Computed values

ordered Mo0.5W0.5S2 in P-6m2, #187, neutral antisite sulfur on the molybdenum sublattice, 24-atom cell, μi = μi(pure element)
functional: GGA-PBE
remark: doubtful: it includes the strain energy of another functional's geometry
E_f: 6.21 eV

sulfur in P3_121, #152, (0001) biaxial strain, ε∥ = +1.5%
functional: LDA
lattice constant a: 4.392 Å
length of lattice vector c: 4.349 Å

B2 PtAl in Pm-3m, (110) surface, 17.3 Å film
functional: LDA
surface energy: 1.40 J m⁻²

SrCuSb in P63/mmc, (11-20) surface, 8.9 Å film
functional: GGA-PBEsol
E_vac − E_CBM: 2.92 eV

MgCd2ZnO4 in Pm, neutral Cd vacancy (site 2 of 2), 32-atom cell, from the pure elements
functional: vdW-DF-C09
remark: doubtful: it includes the strain energy of another functional's geometry
E_f: 5.46 eV

BiSb3Te6, sheet
functional: HSE06@PBE
computed largest Eg near the Fermi energy: 1.080 eV
computed electronic gap between occupied and empty levels: 1.080 eV

ScAgGe in P-62m, (10-10) surface, 9.8 Å film
functional: r²SCAN
work function φ: 4.24 eV

Ti2ZrVO8 in C222
functional: HSE
highest spin moment of any atom: 0.794 μ_B